Calculated properties

The reaction C4H12NOSi* + H* → C4H13NOSi at a full inhibitor layer of bis(dimethylamino)dimethylsilane (bound by SiMe2(NMe2)2 + H* → SiC4H12N* + C2H7N; 2.1 per nm²) on amorphous SiO2 with 4.1 OH per nm² (1.45 nm² cell) was studied in transition-state theory on HSE06-D3(BJ)//r2SCAN+rVV10 (remark: r2SCAN+rVV10 missed its lab check on layers' densities and losses; a lower path may exist; one patch of a glass that a learned potential made; the adsorbed product is no minimum; the loss may only thin the layer; the products lie above the transition state; the slab has a lower form), where its log10 of the site-normalized net reaction rate in s⁻¹ at 150 °C, with competing channels neglected equals -9.0, its log10 of the site-normalized net reaction rate in s⁻¹ at 250 °C, with competing channels neglected equals -3.8, its log10 of the site-normalized net reaction rate in s⁻¹ at 350 °C, with competing channels neglected equals -0.5 and its log10 of the site-normalized net reaction rate in s⁻¹ at 450 °C, with competing channels neglected equals 1.5.
Within transition-state theory on optB88-vdW//r2SCAN+rVV10, the reaction O-H* + Ru(tmm)(CO)3 → O-Ru(CO)3(tmm·H)* (Ru(tmm)(CO)3 = tricarbonyl(trimethylenemethane)ruthenium) on amorphous Al2O3 surface bearing 7.2 OH groups per nm² (1.11 nm² cell, gas at 10 Pa) (remark: r2SCAN+rVV10 missed its lab check on sticking probabilities; a lower path may exist; one patch of a glass that a learned potential made; the product can fall back, so it assumes a further step that takes 1 s; the slab has a lower form; with estimated vibrations) is found to have a log10 of the site-normalized net reaction rate in s⁻¹ at 150 °C, with competing channels neglected of -8.1, a log10 of the site-normalized net reaction rate in s⁻¹ at 250 °C, with competing channels neglected of -9.3, a log10 of the site-normalized net reaction rate in s⁻¹ at 350 °C, with competing channels neglected of -10.0 and a log10 of the site-normalized net reaction rate in s⁻¹ at 450 °C, with competing channels neglected of -10.6.